First-principles data

crystal  symmetry  system  method  remark  result
CdInTeSe  P4/mmm  under uniaxial strain of +4.5% in the [110] direction  DFT (PBEsol)  -  a 4.260 Å; lattice parameter c 5.783 Å; mass per unit volume 6.872 g/cc; average nearest-neighbour interatomic distance 2.891 Å; distance from indium to the closest atom in its first coordination shell 2.891 Å; maximum first-shell bond length around indium 3.091 Å
Y2FeC4  Ibam  -  DFT (PBE)  -  max. atomic spin moment m_s 0.000 Bohr magnetons
hexagonal WN  P-6m2  (0001) biaxial strain, ε = -1%  DFT-LDA  -  electronic density of states near the Fermi level (within about 0.2 eV) 0.477 states/eV per atom; mean carrier speed at the Fermi energy 7.556 10⁵ m/s; energy difference ΔE with respect to the unstrained lattice 4.531 meV/atom; average in-plane stress (tensile positive) -7.881 GPa
Ge3Si3N8  C2  -  r2SCAN meta-GGA  -  ⟨d_NN⟩ (Ge site, 4-fold coordination) 1.844 Å
CaZn2P2  P-3m1  +1.5% biaxial strain in the (11-20) plane, other dimensions held  GLLB-SC  -  hole effective mass (harmonic mean over directions) 0.259 m₀
PtCu  Pmmn  -  TPSS  doubtful: it includes the strain energy of another functional's geometry  formation energy from the elements -0.08 eV per atom
Mg2SnSiO6  R3  -  DFT (PBEsol)  -  volume per atom 10.0 Å^3/atom
MnFeNi  Fmm2  -  MEAM (force field)  -  volume per atom 11.8 Å^3/atom
MoRuSi  F-43m  -  SevenNet-l3i5 (machine-learned potential)  -  formation energy from the elements -0.29 eV per atom
Se  Pmc21  pressure: 4 GPa  DFT (PBE)  -  electronic density of states near the Fermi level (within about 0.2 eV) 0.425 states/eV per atom
ZrTi3O8  Cmmm  -2.4% biaxial strain in the (010) plane  PET-OMat-S (machine-learned potential)  -  volume per atom 10.8 Å^3/atom
LuS  Fm-3m  with the lattice vectors of YS  r2SCAN meta-GGA  -  electronic density of states near the Fermi level (within about 0.2 eV) 0.451 states/eV per atom; mean carrier speed at the Fermi energy 8.686 10⁵ m/s
PbSi5N8  Pm  -  PET-MAD-S 1.6 (machine-learned potential)  -  G_H 88.07 GPa; VRH Young's modulus 225.1 GPa; Poisson's ratio (Voigt–Reuss–Hill average) 0.278; longitudinal wave velocity of the polycrystalline aggregate 7.743 km s⁻¹; transverse wave speed c_T in a polycrystalline solid 4.293 km s⁻¹; Debye temperature derived from elastic moduli 632.4 K
PtSeTe  P-3m1  P-3m1-type order, 50% pairs of dissimilar atoms  DFT-LDA  -  electronic density of states near the Fermi level (within about 0.4 eV) 0.382 states/eV per atom
InGa3Te4  P3m1  under uniaxial strain of -2% in the [1-100] direction  PBE+D3(BJ)  -  volume per atom 30.7 Å^3/atom
AuCd  P-6m2  -  DFT (PBE)  -  elastic stiffness constant C33 155.3 GPa; elastic stiffness constant C44 36.72 GPa; Poisson's ratio (Voigt–Reuss–Hill average) 0.402; longitudinal wave velocity of the polycrystalline aggregate 2.805 km s⁻¹; transverse wave speed c_T in a polycrystalline solid 1.137 km s⁻¹; Debye temperature derived from elastic moduli 141.9 K